First-principles data

| Formula | Space group | System | Method | Remark | Result | experiment |
|---|---|---|---|---|---|---|
| GaAlNP | P3m1 | - | SCAN | - | calculated band gap 0.00 eV | - |
| orthorhombic LaNi2SiGe | No. 42 | - | PBE | - | calculated band gap 0.00 eV | - |
| tetragonal LaPd2Sb2 | No. 129 | Pd-site Li (4-fold site), 25% Li | r2SCAN | - | lattice constant a 4.594 Å; lattice constant c 10.94 Å; mean distance from the doped site to its 4 nearest neighbours 2.715 Å; change in volume per atom 0.512 % | - |
| triclinic ordered Ga0.5Al0.5As0.375Sb0.625 | No. 1 | Ga-site Hg (site 1 of 4), 1 in 8 | r2SCAN+D3(BJ)+SOC | doubtful: it includes the strain energy of another functional's geometry | substitution energy 0.89 eV | - |
| cubic ordered Si0.625Ge0.375 | No. 215 | - | PBE | - | lattice constant a 5.565 Å | - |
| trigonal ordered InTe0.5Se0.5 | No. 156 | two-dimensional crystal, 3 layers | LDA | - | cleavage energy 0.17 J/m² | - |
| HfRu2IrO8 | Immm | As substituting for O (next to 1 Hf and 2 Ru), 1 in 16 | MACE-MPA-0 (machine-learned potential) | - | substitution energy 4.63 eV | - |
| ferroelectric lithium metatantalate(11-20) slab | No. 161 | 7.8 Å film | r2SCAN+D3(BJ)-ATM | - | electron affinity 3.75 eV | - |
| monoclinic ordered Zr0.5Ti0.5O2 | No. 4 | Ti-site Nb, 1 in 4 | WC | - | net spin moment of the cell 1 μB; largest spin moment on one atom 0.292 μB | - |
| trigonal CSi3 | No. 156 | Si-site B (next to 1 C), 1 in 27 | TPSS | - | density of states within about 0.4 eV of the Fermi level 0.169 states/eV per atom | - |
| monoclinic Pb3Sn2S5 | No. 12 | neutral Pb vacancy (site 2 of 2), 30-atom cell, from the pure elements | rSCAN | doubtful: it includes the strain energy of another functional's geometry | formation energy 1.11 eV | - |
| orthorhombic germanium(II) selenide | - | - | PET-OMat-S (machine-learned potential) | doubtful: it includes the strain energy of another functional's geometry | formation energy -0.22 eV per atom | formation enthalpy = -50.3 kJ/mol (298.15 K) |